Computed values

Compound	System	Theory	Remark	Passivation reaction energy (negative if exothermic) exchanging atoms with orthorhombic S8 (Fermi level at mid-gap of amorphous InGaZnO4) [eV]	Passivation reaction energy ΔE (reactant H2S, product H2, negative if exothermic), EF at amorphous InGaZnO4 midgap [eV]
O vacancy with added S near the amorphous Al2O3/amorphous InGaZnO4 interface	0.2 Å into the amorphous InGaZnO4 from interface 1	DFT-HSE06	one site in one model; a lower structure may be missing; includes a wider rearrangement of the stack; not checked against measurements	-1.04	-0.61